Simulation summary

formula & symmetry & case & functional & remark & result \\
\hline
monoclinic intermetallic Na$_2$LiMg$_3$Bi$_3$ & Cc, #9 & - & a learned potential, on a structure that the potential relaxed and DFT didn't & - & V$_{MLIP}$ (MLIP-relaxed geometry, not DFT-relaxed) 26.43 Å3/atom; MLFF formation energy E$_{form}$ of the MLFF-optimised structure without DFT re-optimisation -0.461 eV atom⁻¹; MLIP energy above competing phases (MLIP-relaxed structure, no DFT relaxation) 53 meV/atom \\
BaGe4Si2 & Cmcm & - & r²SCAN+rVV10 & - & formation energy from the elements -0.16 eV atom⁻¹ \\
rhombohedral K$_3$SeBr & R3c, #161 & - & r²SCAN+rVV10 & - & atomic volume 41.4 Å3/atom \\
Cu3SbTe4 & I-42m & - & PET-OMAD, harmonic (on a structure that the potential relaxed and DFT didn't) & - & lowest zone-center optical phonon frequency (MLIP, imaginary shown as negative) 50 cm-1; ML-potential frequency of the top Gamma-point phonon excluding the LO shift 187 cm-1; lowest cell-doubling zone-boundary phonon frequency (MLIP, imaginary modes shown as negative) 30 cm-1; largest imaginary phonon frequency from a machine-learning potential (given as negative, 0 if none) 0 cm-1; MLIP maximum phonon frequency 191 cm-1; mean phonon frequency ⟨ω⟩ (MLIP) 120 cm-1 \\
PrPt & Pnma & - & r²SCAN+rVV10 & 4f moments left out & net magnetic moment μ 0.00 μB per atom \\
trigonal CuScS$_2$ (copper scandium sulfide) & P3m1, #156 & - & r2SCAN & without LO-TO splitting & top zone-centre optical mode 369 cm-1 \\
cubic intermetallic CaRh$_2$ & Fd$\bar{3}$m, #227 & - & PBEsol & - & intrinsic (phonon-limited) resistivity along the easy transport direction at 300 K 79.23 micro-ohm cm; ρ$_{max}$/ρ$_{min}$ over crystal directions 1.00; electron-phonon resistivity at 77 K in the Ziman approximation 15.51 micro-ohm cm; phonon-limited TCR at 300 K 0.348 % per K; Drude relaxation time at 300 K 3.0 fs; plasma frequency (PBEsol) 4.53 eV \\
monoclinic Li$_4$Cu$_2$NiO$_5$ (lithium copper nickel oxide) & C2/m, #12 & - & r2SCAN & - & net magnetic moment μ 0.00 μB per atom \\
monoclinic Ba$_5$O$_4$(O$_2$) & Cm, #8 & - & HSE06 & - & calculated energy gap 3.45 eV \\
orthorhombic intermetallic Pd$_2$Cu$_2$Zn$_3$Sn & Fmmm, #69 & - & PBEsol & - & formation energy from the elements -0.26 eV atom⁻¹ \\
orthorhombic RhAsO$_4$ & Cmcm, #63 & - & r2SCAN & - & density 5.87 g cm⁻³; energy above the lowest-energy combination of other phases 26 meV/atom; cohesive energy of the solid 4.37 eV atom⁻¹ \\
rhombohedral Rb$_3$BN$_2$ & R$\bar{3}$c, #167 & gap: HSE06, wavelength: 589, thickness: 500 & r2SCAN & - & calculated Kane parameter E$_p$ for the transition across the lowest direct bandgap 0.00 eV \\
monoclinic Dy$_5$S$_6$ (dysprosium sulfide) & C2/m, #12 & - & r2SCAN & - & atomic volume 22.6 Å3/atom \\
CoP2 & Pnnm & - & r2SCAN & - & formation energy from the elements -0.48 eV atom⁻¹ \\
monoclinic KGeI$_3$ & Cc, #9 & - & r²SCAN+rVV10 & - & calculated energy gap 2.13 eV \\
monoclinic Ag$_3$AsI$_6$ & C2/m, #12 & - & r²SCAN+rVV10 & - & atomic volume 31.6 Å3/atom \\